[PBEsol ΔSCF on r2SCAN geometries] baddeleyite-type hafnium(IV) oxide, complex formed by carbon incorporated on the oxygen sublattice and nitrogen incorporated on the oxygen sublattice, charge +1, on the O site with 3 Hf at 2.04 to 2.14 Å, atom: N with 1 C at 1.30 Å and 3 Hf at 2.12 to 2.65 Å, part of the defect (remark: such values missed their lab check): core-level N 1s binding-energy shift (relative to N on O's site at charge -1) = 2.46 eV
[DFT-PBEsol] PtSi (platinum monosilicide) in Pnma, random distribution of Pt on the Si sublattice, Si-site fraction 6%, overall site fraction 3.0/100 (remark: the perfect host distorts too): typical distance from Si to the nearest Si = 2.82 Å, typical distance from Si to the nearest Pt = 2.41 Å, typical distance from Pt to the nearest Pt = 2.81 Å
[ωB97M(2)//PBE0-D3(BJ)] the gas-phase reaction SiMe3(NC4H8) + NH3 → SiMe3(NH2) + pyrrolidine, NC4H8: pyrrolidino (remark: not checked against measurements): reaction enthalpy at 298 K = 8.7 kJ/mol
[r2SCAN+rVV10] hydrogenated silicon nitride glass (SiN:H, H atomic fraction 20%) represented by Si44N62H26, one H2 molecule, lowest-energy interstitial site of one cell, centre 2.26 Å from the nearest pristine host atom, shortest nonbonded contact H···H 2.25 Å (remark: not checked against measurements; the glass is a bond-switching model): solution energy (from the free gas, negative if bound) = -0.16 eV, zero-point correction to the solution energy = 0.06 eV
[hybrid DFT (HSE06)] α-gallium mononitride, titanium interstitial, charge +2, spin 1, about C3v symmetry, nucleus: Ga with 4 N at 1.90 to 2.03 Å and 1 Ti at 2.65 Å, 2.65 Å from the atom with the most spin, mean of 3 alike (remark: the sign means little, as η is near 1): quadrupole coupling eQVzz/h of ⁶⁹Ga = 28.0 MHz, field-gradient asymmetry η = 0.95
[r2SCAN+rVV10] clean (111) surface of platinum, reaction HfCp2Me2 → C12H15Hf* + H* (by C-H scission; HfCp2Me2 = bis(cyclopentadienyl)dimethylhafnium), 1.07 nm² surface unit cell (remark: its electronic state is in doubt): Bader charge of the reacting Pt atom at the transition state = 0.07 e, Bader charge of the reacting C atom at the transition state = -0.25 e, Bader charge of the reacting H atom at the transition state = 0.12 e
[r2SCAN-D4//ωB97X-D3(BJ)] the gas-phase dissociative electron attachment e⁻ + MgCl(NHtBu) → MgCl + NHtBu⁻ (remark: not checked against measurements): thermochemical threshold energy at 0 K = 2.42 eV
[transition-state theory on rev-vdW-DF2//r2SCAN+rVV10] clean (110) surface of tungsten, H2O adsorbed on a full inhibitor layer of 3-hexyne (bound by hexyne → C6H9* + ½ H2; 3.4 per nm²), 1.48 nm² supercell, gas pressure 10 Pa (remark: r2SCAN+rVV10 missed its lab check on layers' densities and losses): log10 of the equilibrium fractional coverage by the intact molecule, ignoring reactions (250 °C) = -10.2
[DFT (r2SCAN)] low-density a-InGaZnO4 (ρ = 4.75 g/cm³), O atom (bonded to 2 In and 1 Ga; 3.34 Å from the defect) at interstitial H (charge +1; as a hydroxyl; nearest metals Ga at 2.4 Å, In at 2.6 Å, Zn at 2.8 Å, Ga at 3.2 Å and Zn at 3.3 Å) (remark: not checked against measurements; a learned potential made the glass; without the cell's charged background, about 0.2 eV higher per unit of positive charge; with the core hole its sign may differ): initial-state O 1s binding-energy shift (relative to its element's mean in the defect-free film) = -0.12 eV, initial-state O 1s binding-energy shift (relative to the same atom without the defect) = 0.20 eV
[DFT (r2SCAN)] In-Zn-O in the amorphous phase (In:Zn at. ratio 1:1), Zn atom (with a share of the trapped electrons; neighbours O at 1.90, 1.94 and 1.97 Å; nearest metal Zn at 3.04 Å; 2.55 Å from the defect) at an O vacancy (charge 0; the missing O was bonded to 3 In and 1 Zn; nearest metals In at 2.0 Å, In at 2.4 Å, Zn at 2.6 Å, In at 2.8 Å and Zn at 3.4 Å) (remark: such values missed their lab check; a learned potential made the glass): quadrupole coupling C_Q of ⁶⁷Zn = 44.7 MHz, field-gradient asymmetry η = 0.33
[PW6B95-D3(BJ)//ωB97X-D3(BJ)] encounter complex of Pt(CH3)2 and SiH2Cl2 en route to the oxidative-addition product Pt(SiH2Cl)(CH3)2Cl in the gas phase, spin-zero state (remark: not checked against measurements): enthalpy at 298 K relative to the separated reactants = -91.2 kJ/mol
[r2SCAN+rVV10] Sc-substituted wurtzite GaN (50% cation-site substitution), (0001) film, -1% epitaxial strain, one Ga24Sc24N48 SQS supercell (remark: not checked against measurements): lattice constant a = 3.349 Å, lattice constant c = 5.182 Å
[a collision-limit estimate on CCSD(T)//PBE0-D3(BJ)] gas-phase reaction SiHMe3 → SiHMe2 + Me (remark: not checked against measurements): log10 of an upper bound on the high-pressure rate constant in s⁻¹ (200 °C) = -22.9, log10 of an upper bound on the high-pressure rate constant in s⁻¹ (300 °C) = -15.6, log10 of an upper bound on the high-pressure rate constant in s⁻¹ (400 °C) = -10.5
[r2SCAN ΔSCF on r2SCAN+rVV10 geometries] clean Si(100)-p(2×2) surface with asymmetric dimers, Cl atom (bonded to Si, and to Si of the surface) of intact adsorbed SiMe2Cl2, surface coverage 0.85 nm⁻² (remark: its lab check passed, but had no case like this; at best metastable, as a reacted form is lower): core-level Cl 2p3/2 binding energy (from the vacuum level of the adsorbate-free surface, calibrated to one measured line) = 205.53 eV
[DFT (r2SCAN)] NiSi2 (nickel disilicide) in Fm-3m, freestanding 4.04 nm thick membrane with (111) surface orientation, made, 39 atomic layers, Si termination top and bottom, bulk-truncated d_12(Si–Ni) = 0.78 Å (remark: not checked against measurements): excess energy over the bulk crystal (0 K) = 0.046 eV/atom, excess energy per nominal surface area (0 K) = 1.14 J/m²
[DFT (r2SCAN)] non-crystalline In–Ga–Zn oxide with [In]:[Ga]:[Zn] = 3:1:1, O atom (bonded to 1 In, 2 Ga and 1 Zn; 3.29 Å from the defect) at interstitial H (charge +1; as a hydroxyl; nearest metals In at 2.5 Å, Ga at 2.6 Å, In at 2.7 Å, In at 2.7 Å and In at 2.8 Å) (remark: not checked against measurements; a learned potential made the glass; without the cell's charged background, about 0.2 eV higher per unit of positive charge; with the core hole its sign may differ): initial-state O 1s binding-energy shift (relative to its element's mean in the defect-free film) = 0.95 eV, initial-state O 1s binding-energy shift (relative to the same atom without the defect) = 0.14 eV
[a mean-field microkinetic model on r2SCAN+rVV10//rev-vdW-DF2 (worse than guessing on published processes)] CpIr(CO)2–purge–SiH2I2–purge sequence for thermal ALD of IrSi on the Si-terminated IrSi(011) substrate (lattice constants b < a < c), doses: 10 Pa for 2 s then 100 Pa for 10 s, with 5 s purges (remark: this model missed its lab check; growth from the precursor alone may be false; the precursor already loosens a ligand as it lands; the model has no sink for the precursor's carbon, so any that stays limits growth; some by-products' volatility is assumed; no growth of IrSi, with solid SiC favoured; that may be false, as this functional puts deposition too far uphill): net Ir growth per cycle (200 °C) = 0.00 atoms/nm², net Si growth per cycle (200 °C) = 0.00 atoms/nm², net Ir growth per cycle (300 °C) = 0.00 atoms/nm², net Si growth per cycle (300 °C) = 0.00 atoms/nm²
[r2SCAN with HSE06 band edges + a polaron self-interaction correction] zinc-blende ZnSe in F-43m, Cu on Zn's site, in the growth that favours it most, with chemical potentials relative to the elements of -0.41 eV for Cu and -1.7 eV for Zn (remark: not checked against measurements): formation energy with Fermi level at valence band top (charge 0) = 0.29 eV
[r2SCAN+rVV10] five-coordinate site of α-AlF3(01-12), reaction Al* + 3 F* + 2 NH3(g) → Al vacancy + AlF(NH2)2(g) + 2 HF(g) at a top Al atom (originally bonded to 5 F), surface unit cell of 1.92 nm² (remark: this method missed its lab check on which materials etch): overall reaction energy per atom removed = 7.59 eV
[PBEsol ΔSCF on HSE06 geometries] HfO2/SiO2 on Si(001) (model 2), Si atom (bonded to 4 Si at 2.35 to 2.36 Å; 7.2 Å into the Si from the Si/SiO2 interface at the channel's lower face) in a stack (remark: atoms' shifts narrowly missed their lab check; one small model of the interface; the frozen core made Si's shifts 12% too large in test molecules): core-level Si 2p binding-energy shift (relative to the mean line inside the Si) = -0.01 eV, initial-state part of the Si 2p shift (relative to the mean line inside the Si) = -0.01 eV, final-state (screening) part of the Si 2p shift (relative to the mean line inside the Si) = 0.00 eV
[rev-vdW-DF2 with HSE06 band edges] bixbyite diindium trioxide, phosphorus incorporated on the indium sublattice, Wyckoff position 24d, 6 O neighbors, mean distance 2.19 Å, chemical potentials referenced to the elemental phases (Δμ_i = 0) (remark: not checked against measurements): formation energy with Fermi level in mid gap = -2.41 eV, most stable charge with Fermi level in mid gap = 2 e
[rev-vdW-DF2] CH3OH/TaSi2(10-12) (Si-terminated): shortest bond from adsorbate O to surface Ta = 2.38 Å, C-H bond length within the adsorbate = 1.10 Å, C-O bond length within the adsorbate = 1.45 Å, O-H bond length within the adsorbate = 0.98 Å
[B3LYP-D4/C-PCM] the first intermediate in the aqueous cleavage of the Si-O bond of Si(OH)3-OSiH3 (a cluster model of SiO2) by two HF, 3 further explicit waters, etchant at 1 mol/L, its parts already together, associative path; at this point: adduct: Si-O distance (bond to the leaving group) = 1.766 Å, Si-F distance (new bond) = 1.740 Å, angle between the new bond and the bond to the leaving group = 179 degrees
[optB88-vdW//rev-vdW-DF2] CH3C(CH2)NCCHN* dissociation to CH3C(CH)NCCHN* + H* on the CoAl(110) surface exposing both Al and Co (remark: not checked against measurements): reaction energy (each species adsorbed separately) = -0.32 eV
[DFT-PBEsol] Mo-doped (10-12)[1-210] symmetric tilt GB in hcp Ru, solute concentration at the boundary of 1 atom/0.69 nm² (remark: only its sign in r2SCAN was checked against measurements): Rice-Wang change in the work of separation per solute atom (negative if embrittling) (solute at its most stable site on either fracture surface) = -0.05 eV
[r2SCAN+rVV10] wurtzite AlN(0001) film sandwiched between two W(110) electrodes under short-circuit boundary conditions, sharp-interface monodomain model, 10 cation planes, W (bcc, Im-3m) strained to the film's in-plane cell (remark: this method missed its lab check; includes any change in the interface's bonding): change in the electron barrier on polarization switching (pointing away from the electrode minus toward it) = -0.88 eV, change in the electron barrier on polarization switching (pointing away from the electrode minus toward it, scaled to a thick film) = -0.86 eV, effective screening length = -0.028 Å
[PW6B95-D3(BJ)//ωB97X-D3(BJ)] homogeneous gas reaction in which ScCl3 and SiH2I2 swap ligands to yield ScCl2I and SiH2ClI (remark: not checked against measurements): reaction enthalpy at 298 K = -1.8 kJ/mol
[RPBE] diffusion of the Al vacancy along the coincidence interface of Al3Sc(111) with Ti(0001), domain matching at 1:4 surface unit cells, 0° twist, Ti carrying strains of -1.6% and -1.6% (remark: the same calculation in r2SCAN missed its lab check; an idealized interface): segregation energy from the same defect in bulk Al3Sc (negative if bound) = 0.28 eV
[HSE06-D3(BJ)//r2SCAN+rVV10] amorphous Ta2O5 with 4.7 OH per nm², tetrakis(dimethylamido)hafnium adsorbed, 1.27 nm² cell (remark: not checked against measurements; one patch of a glass that a learned potential made; the slab has a lower form): molecular adsorption energy (negative if bound) = -2.17 eV
[ωB97M-V//ωB97X-D3(BJ)] gas-phase DEA reaction RuO2H2 + e⁻ → Ru(O)H2 + O⁻ (remark: not checked against measurements; unsure, as CCSD(T) disagrees): thermochemical threshold energy at 0 K = 3.61 eV
[DD-r2SCAN] 4H-carborundum in P63mc, titanium incorporated on the silicon sublattice, lowest formation energy configuration for each q (remark: not checked against measurements): lowest principal value of the elastic dipole (positive if it expands the crystal) (charge -1, Fermi level at the valence band top) = 9.6 eV, middle principal value of the elastic dipole (positive if it expands the crystal) (charge -1, Fermi level at the valence band top) = 10.2 eV, highest principal value of the elastic dipole (positive if it expands the crystal) (charge -1, Fermi level at the valence band top) = 13.6 eV
[harmonic transition-state theory on RPBE//rev-vdW-DF2] Mo(HF)(NH)F5* dissociation to Mo(NH)F5* + HF* on β-Mo2N(001) (Mo/N termination) (remark: a bond is so stretched that an adsorbate may be little more than its pieces; only an estimate, as no saddle converged): log10 of the forward rate constant in s⁻¹ (200 °C) = 12.2, log10 of the forward rate constant in s⁻¹ (300 °C) = 12.2, log10 of the forward rate constant in s⁻¹ (400 °C) = 12.2